compound, system, method, remark, result
gaseous RuOI⁺, "singlet, cation of: iodooxoruthenium", PBE0-D3(BJ)//ωB97X-D3(BJ), a ground state's spin is unsure, electronic energy of the quintet relative to the singlet 0.00 eV
gaseous FeCl2(CO)4, name: tetracarbonyldichloroiron, PBE0-D3(BJ)//ωB97X-D3(BJ), -, electronic energy of the quintet relative to the singlet 0.71 eV
gaseous Cr(CO)4, name: tetracarbonylchromium, B2GP-PLYP-D3(BJ)//ωB97X-D3(BJ), -, electronic energy of the quintet relative to the singlet 1.63 eV
gaseous FeCl(CO)4⁺, "singlet, cation of: tetracarbonylchloroiron", r²SCAN-D4//ωB97X-D3(BJ), a ground state's spin is unsure, electronic energy of the quintet relative to the singlet 1.06 eV; electronic energy of the triplet relative to the singlet 0.70 eV
gaseous FeF2(CO)4, name: tetracarbonyldifluoroiron, ωB97M-V//ωB97X-D3(BJ), a ground state's spin is unsure, electronic energy of the quintet relative to the singlet -0.15 eV
gaseous OsBr4, name: osmium tetrabromide, B2GP-PLYP-D3(BJ)//ωB97X-D3(BJ), a ground state's spin is unsure, electronic energy of the quintet relative to the singlet 0.20 eV; electronic energy of the triplet relative to the singlet 0.32 eV
gaseous CoH2F, name: fluorodihydridocobalt, PBE0-D3(BJ)//ωB97X-D3(BJ), "a ground state's spin is unsure; a species has a lower, rearranged form", electronic energy of the quintet relative to the singlet -0.18 eV
gaseous CoH2Cl, name: chlorodihydridocobalt, B2GP-PLYP-D3(BJ)//ωB97X-D3(BJ), "a ground state's spin is unsure; a species has a lower, rearranged form", electronic energy of the quintet relative to the singlet 0.46 eV